formula & symmetry & system & theory & remark & result \\
\hline
In-Ga-Zn oxide (amorphous, 1:1:4 metal atomic ratio) & - & Zn atom (bonded to 4 O at 1.94 to 2.10 Å), non-defective cell, melt-quench realization 5 & r2SCAN with semicore states & such values missed their lab check; a learned potential made the glass & quadrupole coupling C_Q of ⁶⁷Zn 31.3 MHz \\
SiGe (F-43m) with V on 3.12% of the Ge sites (7.3×10²⁰ cm⁻³) & - & ordered alloy, periodic array of neutral dopants, at the undoped r2SCAN lattice, no spin-orbit coupling & HSE06 on r2SCAN geometries & not checked against measurements; unreliable, as the coarse k-mesh may polarize the carriers falsely & spin splitting of the valence band edge (minority minus majority) 0.213 eV; spin splitting of the conduction band edge (minority minus majority) -0.053 eV \\
(001) surface of CuCl2 & - & reaction Cu(SMe2)* + SMe2(g) → Cu(SMe2)2* at a top Cu atom (originally bonded to 4 Cl), A = 1.67 nm² per surface cell & rev-vdW-DF2//r2SCAN+rVV10 & not checked against measurements; a lower magnetic state may exist; a state may be metastable; its electronic state is in doubt & reaction energy of the ligand's uptake -0.38 eV \\
Si2CN4 & Aea2 & C-site Cd & DFT-HSE06 & - & zero phonon line (electron capture at charge +1) 4.20 eV; relaxation energy (electron capture at charge +1) 2.04 eV; emission peak if radiative (electron capture at charge +1) 2.15 eV; emission width at 300 K (electron capture at charge +1) 0.84 eV \\
the gas-phase addition MoO2Cl2 + SiH3N(CH3)2 → MoO(N(CH3)2)(SiH3O)Cl2 & - & - & ωB97X-D3(BJ) & - & Hirshfeld charge on the Mo in the first reactant 0.89 e; Si-N distance (reacting bond in the second reactant) 1.72 Å; Si-N Mayer bond order (reacting bond in the second reactant) 1.11; Hirshfeld charge on the Si in the second reactant 0.34 e \\
antiparallel bilayer of MgCl2 on ZrS2 with its upper layer shifted 5/6 of the cell's long diagonal from AbC CbA stacking & - & lateral sites named A, B, C from below, anions in upper case, cations in lower case, layers strained to a common in-plane lattice, AbC AcB at 1/3 & r2SCAN+rVV10 & not checked against measurements & energy relative to AbC AcB stacking 37.05 meV per unit cell; interlayer spacing between the facing atomic planes 3.435 Å; electrostatic potential step (vacuum above minus below) 87.7 mV \\
gas-phase insertion pathway from NiCl2 + SiCl2 to Ni(SiCl3)Cl & - & - & ωB97X-D3(BJ) & an atom bridges the metal and another atom in the product & Hirshfeld charge on the Ni in the product 0.05 e; Hirshfeld charge on the Si in the product 0.32 e \\
conversion of adsorbed CpIr(cod) plus adsorbed O into adsorbed CpIr(cyclo[CH2CH2CHCHCH2CHCHCH]) plus adsorbed OH on iridium (100) & - & cod: 1,5-cyclooctadiene & rev-vdW-DF2 & this method missed its lab check & activation barrier from the separately adsorbed reactants 1.51 eV \\
fluorite PtAl2(110) with a flat, clean surface & - & surface area per cell: 148 Å² & LAK + Boltzmann transport & the same calculation in r2SCAN missed its lab check on pure metals & diffuseness 1 - p of electron scattering (share of drift momentum lost, 0 if specular) 0.356; added resistivity times thickness per surface of a thick film (averaged over current directions) 5.18 μΩ cm nm; added resistivity times thickness per surface of a thick film (current along [1-10]) 4.17 μΩ cm nm; added resistivity times thickness per surface of a thick film (current along [001]) 6.18 μΩ cm nm; diffuseness 1 - p of electron scattering (share of drift momentum lost, 0 if specular) (before relaxation) 0.271; added resistivity times thickness per surface of a thick film (if it were fully diffuse) 14.56 μΩ cm nm \\
monolayer Al2SSe2 in the α-In2Se3 structure with atomic sequence S–Al–Se–Al–Se from bottom to top & - & polar AbBaC stacking held at the lattice of the polar form, whose tetrahedral metal is at the bottom & r2SCAN+rVV10 & not checked against measurements & energy relative to the polar form -4.95 meV per 5-atom cell \\
rutile SnO2 & P42/mnm & Zn on Sn's site, charge -1, spin 1/2, about Cs symmetry, nucleus: Zn with 6 O at 2.01 to 2.28 Å, part of the defect, 2.28 Å from the atom with the most spin & DFT-HSE06 & the isotropic part lacks core polarization & isotropic ⁶⁷Zn hyperfine coupling a -4.56 MHz; axial ⁶⁷Zn hyperfine coupling b (A∥ = a + 2b) -0.20 MHz \\
hydrogenated amorphous silicon carbonitride (SiCN:H) with 21% H & - & - & HSE06 on r2SCAN+rVV10 cells & the glass is a bond-switching model & calculated gap with tail states 3.91 eV \\
cubic SrTiO3 & Pm-3m & Ca on Sr's site, with the pure elements as reservoirs & rev-vdW-DF2 with HSE06 band edges & not checked against measurements & formation energy with Fermi level in mid gap 0.24 eV; most stable charge with Fermi level in mid gap 0.00 e \\
Cu & Fm-3m & ordered alloy with Ti substituting for 1 of 16 Cu atoms, Cu15Ti, no net charge, symmetry Im-3m, stretched along [110], other stresses zero & DFT-r2SCAN & - & volume change (at 1% tensile strain) 0.3 %; volume change (at 2.5% tensile strain) 0.6 %; volume change (at 5% tensile strain) 1.1 %; volume change (at 6.2% tensile strain) 1.2 %; volume change (at 7.5% tensile strain) 1.3 %; volume change (at 10% tensile strain) 1.0 % \\
BaTiO3 in the perovskite structure with 1 Na and 1 Ta substituting for Ba and Ti, respectively, per 8 f.u. & - & one quasirandom supercell, relaxed to zero stress, Cm, pseudocubic axes chosen so that a ≤ b ≤ c & DFT-PBEsol & not checked against measurements & lattice constant a 3.986 Å; lattice constant b 3.986 Å; lattice constant c 3.989 Å; volume per formula unit 63.39 Å³; mean bond angle at the anions that join octahedra 173.0 degrees; largest deviation of a cell angle from 90° 0.2 degrees \\
Al(CH3)3(ads) on NiAl(100) with Al termination & - & - & r2SCAN+rVV10//rev-vdW-DF2 & the same calculation in rev-vdW-DF2 missed its lab check; some starts fell apart, so it may be short-lived & adsorption energy (negative if bound) -1.74 eV; formation energy (against Al(s), CH4(g) and H2(g)) 0.44 eV \\